Computed values

We ran PET-OMat-S (machine-learned potential) on AlFeHf2 (P4/mmm, No. 123) and found that its elastic constant C44 is 48.11 GPa, its Poisson's ratio (Hill average) is 0.363, its longitudinal speed of sound in a polycrystal is 4.136 km/s, its transverse speed of sound in a polycrystal is 1.919 km/s and its elastic Debye temperature is 248.7 K.
We ran PET-OMat-S (machine-learned potential) on Co3Ba2Sb2O2 (I4/mmm, No. 139) (remark: doubtful: it relaxed to a cell whose proportions differ from the given one's by over 8%) and found that its elastic constant C44 is 43.73 GPa, its Poisson's ratio (Hill average) is 0.265, its longitudinal speed of sound in a polycrystal is 4.202 km/s, its transverse speed of sound in a polycrystal is 2.376 km/s and its elastic Debye temperature is 289.0 K.
When ordered HgS0.25Se0.75 (P3m1, No. 156) (on the lattice of Cd4SSe3) is calculated with PET-OMat-S (machine-learned potential), the elastic constant C44 is 12.11 GPa, the Poisson's ratio (Hill average) is 0.377, the longitudinal speed of sound in a polycrystal is 2.998 km/s, the transverse speed of sound in a polycrystal is 1.333 km/s and the elastic Debye temperature is 145.9 K.
When CdSrRb2P2 (P-4m2, No. 115) is calculated with PET-OMAD-S (machine-learned potential), the elastic constant C44 is 9.30 GPa, the Poisson's ratio (Hill average) is 0.279, the longitudinal speed of sound in a polycrystal is 3.293 km/s, the transverse speed of sound in a polycrystal is 1.823 km/s and the elastic Debye temperature is 193.6 K.
When V2CrMo (P4/mmm) is calculated with HISS, the elastic constant C44 is -148.8 GPa.
We ran MACE-MPA-0 (machine-learned potential) on InRuNi2C (P4/mmm) and found that its elastic constant C44 is 46.15 GPa, its Poisson's ratio (Hill average) is 0.339, its longitudinal speed of sound in a polycrystal is 5.269 km/s, its transverse speed of sound in a polycrystal is 2.599 km/s and its elastic Debye temperature is 375.4 K.
When CrZnRbF6 (P312, No. 149) is calculated with PET-OMat-S (machine-learned potential), the elastic constant C44 is 12.14 GPa, the Poisson's ratio (Hill average) is 0.319, the longitudinal speed of sound in a polycrystal is 3.960 km/s, the transverse speed of sound in a polycrystal is 2.042 km/s and the elastic Debye temperature is 263.3 K.
When CuNi5 (P-6m2, No. 187) is calculated with SevenNet-0 (machine-learned potential), the elastic constant C44 is 55.71 GPa, the Poisson's ratio (Hill average) is 0.339, the longitudinal speed of sound in a polycrystal is 5.584 km/s, the transverse speed of sound in a polycrystal is 2.758 km/s and the elastic Debye temperature is 415.4 K.
When ordered ErTe0.5S0.5 (R-3m, No. 166) is calculated with PET-OMat-S (machine-learned potential), the elastic constant C44 is 55.17 GPa, the Poisson's ratio (Hill average) is 0.316, the longitudinal speed of sound in a polycrystal is 3.763 km/s, the transverse speed of sound in a polycrystal is 1.952 km/s and the elastic Debye temperature is 224.7 K.
We ran r2SCAN on VMnFe4 (F-43m) (on the lattice of VMoFe4) (remark: doubtful) and found that its elastic constant C44 is 106.2 GPa, its largest spin moment on one atom is 3.781 μB, its Poisson's ratio (Hill average) is 0.233, its longitudinal speed of sound in a polycrystal is 6.251 km/s, its transverse speed of sound in a polycrystal is 3.687 km/s and its elastic Debye temperature is 522.5 K.
When In2AgPSe2 (I-4m2, No. 119) is calculated with PET-OMat-S (machine-learned potential), the elastic constant C44 is 24.72 GPa, the Poisson's ratio (Hill average) is 0.327, the longitudinal speed of sound in a polycrystal is 3.768 km/s, the transverse speed of sound in a polycrystal is 1.911 km/s and the elastic Debye temperature is 209.7 K.
We ran MACE-MPA-0 (machine-learned potential) on ordered Hf1.5Zr0.5CTe (P3m1, No. 156) and found that its elastic constant C44 is 101.2 GPa, its Poisson's ratio (Hill average) is 0.271, its longitudinal speed of sound in a polycrystal is 5.102 km/s, its transverse speed of sound in a polycrystal is 2.860 km/s and its elastic Debye temperature is 364.6 K.
When Co2ZrSb2 (P-3m1, No. 164) is calculated with MACE-MPA-0 (machine-learned potential), the elastic constant C44 is 13.10 GPa, the Poisson's ratio (Hill average) is 0.432, the longitudinal speed of sound in a polycrystal is 4.056 km/s, the transverse speed of sound in a polycrystal is 1.407 km/s and the elastic Debye temperature is 179.3 K.
We ran PET-OMat-S (machine-learned potential) on Zr4RuRh (P4/mmm) and found that its elastic constant C44 is 51.65 GPa, its Poisson's ratio (Hill average) is 0.322, its longitudinal speed of sound in a polycrystal is 4.990 km/s, its transverse speed of sound in a polycrystal is 2.559 km/s and its elastic Debye temperature is 318.2 K.
We ran MACE-MPA-0 (machine-learned potential) on AgCuGa2O4 (P-6m2, No. 187) and found that its elastic constant C44 is 26.17 GPa and its Poisson's ratio (Hill average) is 0.327.
When AuAgCs2Te2 (P-6m2, No. 187) is calculated with r2SCAN, the elastic constant C44 is 11.86 GPa, the Poisson's ratio (Hill average) is 0.281, the longitudinal speed of sound in a polycrystal is 2.754 km/s, the transverse speed of sound in a polycrystal is 1.519 km/s and the elastic Debye temperature is 150.8 K.